Calculated properties

compound  space group  functional  remark  net magnetization [μB per atom]
WCaNa4N4  Cm  r2SCAN  -  0.00
Sn14Ni16Zr15Sb2  Fmm2  r2SCAN  -  0.00
Ta12Y4O35S  Pm  r²SCANh  -  0.00
Cu17Te3S10  C2  r2SCAN  -  0.00
Mo3PtN  Pm-3m  r2SCAN  -  0.00
Pt5SrGe2  Immm  r2SCAN  -  0.00
Co7Ti4Si4  R3m  r2SCAN  the magnetic order is undecided  0.33
CuTaS3  P-1  r2SCAN  -  0.00
Hf15CaO31  P1  r2SCAN  -  0.00
NbNa3Se4  P-421c  r²SCAN+rVV10  -  0.00
Hg4MnHf  P4/nmm  r2SCAN  -  0.00
Sr3LuB3O9  P1  HSE06  -  0.00
Ti36AlN40  P4mm  r2SCAN  -  0.00
VNb11Si11B  Amm2  r2SCAN  -  0.00
Cd8Ag  I4/mmm  r2SCAN  -  0.00
Sc3Al  P4/mmm  r2SCAN  -  0.00
Hf2RbSbS6  C2/m  r2SCAN  -  0.00
BaBe2P2O8  P-3  r2SCAN  -  0.00
Ti6Cr2N8Te  Cmmm  r2SCAN  -  0.00
Sn3TiO8  Cmmm  r2SCAN  -  0.00
Ca3TeSeS  Imm2  HSEsol  -  0.00
BiAgCs2Br6  Fm-3m  HSEsol  -  0.00
CeGeAsO6  P312  r2SCAN  the magnetic order is undecided  0.11
Sn3Lu4O12  P-1  HSE06  -  0.00